When PdAu₇ intermetallic (No. 225) is calculated with GGA-PBEsol, the lowest optical phonon at the zone centre (negative if imaginary) is 61.52 cm⁻¹.
When Sn₃TiS₆Te₂ (No. 156) is calculated with rVV10, the lowest optical phonon at the zone centre (negative if imaginary) is 16.54 cm⁻¹.
We ran PET-MAD-S 1.6 (machine-learned potential) on Ag₃PS₄ (silver orthothiophosphate) (No. 215) (+1% biaxial strain in the (111) plane) and found that its lowest optical phonon at the zone centre (negative if imaginary) is 22.88 cm⁻¹.
We ran GGA-PBEsol on calcium platinum copper silicide (CaPtCuSi₂) (No. 119) and found that its lowest optical phonon at the zone centre (negative if imaginary) is 95.52 cm⁻¹.
We ran GGA-PBEsol on Rb4TeSe (P4/mmm) and found that its lowest optical phonon at the zone centre (negative if imaginary) is 47.96 cm⁻¹.
When ordered BaZr₀.₅Ti₀.₅O₃ (No. 225) is calculated with GGA-PBEsol, the lowest optical phonon at the zone centre (negative if imaginary) is 109.5 cm⁻¹, the mean electronic relative permittivity is 5.670, the long-wavelength refractive index (mean over directions) is 2.381 and the birefringence (extraordinary less ordinary index) is 0.000.
When TaS₂ (tantalum disulphide) (No. 166) (-2.4% uniaxial strain along [1-100], other dimensions held) is calculated with rVV10, the lowest optical phonon at the zone centre (negative if imaginary) is 207.7 cm⁻¹.
When KLiBeTe2 (P3m1) is calculated with GGA-PBEsol, the lowest optical phonon at the zone centre (negative if imaginary) is 56.06 cm⁻¹, the mean electronic relative permittivity is 5.683, the long-wavelength refractive index (mean over directions) is 2.384 and the birefringence (extraordinary less ordinary index) is -0.205.
When PdAl2 (Fm-3m) (+4.5% shear strain between [110] and [001]) is calculated with PET-MAD-S 1.6 (machine-learned potential), the lowest optical phonon at the zone centre (negative if imaginary) is 227.0 cm⁻¹.
We ran r2SCAN meta-GGA on Ti₅Pd intermetallic (No. 65) (+1% uniaxial strain along [100]) and found that its lowest optical phonon at the zone centre (negative if imaginary) is 58.79 cm⁻¹.
We ran r2SCAN meta-GGA on bismuth gallium tungsten oxide (BiGaWO₆) (No. 149) (remark: doubtful: two programs disagree under PBEsol) and found that its lowest optical phonon at the zone centre (negative if imaginary) is -84.20 cm⁻¹.
When tantalum vanadium palladium silicide (TaVPd₂Si₄) (No. 123) is calculated with N12, the lowest optical phonon at the zone centre (negative if imaginary) is 60.06 cm⁻¹.
When CuGa3P2Se2 (P-4m2) is calculated with SG4, the lowest optical phonon at the zone centre (negative if imaginary) is 50.87 cm⁻¹.
When SnSTe (P63mc) is calculated with DFT-LDA (remark: doubtful: it relaxed to a cell whose proportions differ from the given one's by over 8%), the lowest optical phonon at the zone centre (negative if imaginary) is 33.34 cm⁻¹.
We ran HSE06 hybrid DFT on RhIr2Mg3 (P4/mmm) and found that its lowest optical phonon at the zone centre (negative if imaginary) is 92.85 cm⁻¹.
We ran SevenNet-l3i5 (machine-learned potential) on hafnium zirconium titanium nitride (Hf₂Zr₃TiN₆) (No. 189) and found that its lowest optical phonon at the zone centre (negative if imaginary) is 132.2 cm⁻¹.